DFT results

At the PBEsol ΔSCF on r²SCAN+rVV10 geometries level, an F atom (in C4F5; bonded to C; F-C 1.33 Å; one of 4 alike) of reacted hexafluorobutadiene (split into C4F5 (on O) and F (on Hf)) on aminated monoclinic HfO2(001), with 3.8 bridging NH2 and 3.8 bridging OH per nm² (coverage 0.95 per nm²) (remark: its lab check passed, but had no case like this; the surface is metastable, as it has a lower form; other products may be lower) shows a F 1s binding energy (referenced to the vacuum level of the adsorbate-free surface, calibrated to one measured line) of 692.37 eV.

At the r²SCAN ΔSCF on r²SCAN+rVV10 geometries level, an F atom (bonded to Cl; accepting an H bond from O) of intact adsorbed ClF3 on hydroxylated (1̄11) surface of monoclinic ZrO₂ with 4.5 bridging OH groups per nm² (coverage 0.75 per nm²) (remark: its lab check passed, but had no case like this; at best metastable, as a reacted form is lower; less sure, as electrons probably drifted into a level that the hole pulls down) shows a F 1s binding energy (referenced to the vacuum level of the adsorbate-free surface, calibrated to one measured line) of 689.89 eV.